Within HSE06 on r²SCAN geometries, an O atom (bonded to 1 In, 1 Ga and 1 Zn; 3.52 Å from the defect) at interstitial H (charge +1; as a hydroxyl; nearest metals Zn at 2.5 Å, Zn at 2.5 Å, In at 2.8 Å, Zn at 3.4 Å and In at 3.5 Å) in a-InGaZnO$_4$ (low density, 5.53 g/cc) (remark: such values missed their lab check; a learned potential made the glass) is found to have a C_Q(¹⁷O) of 5.99 MHz.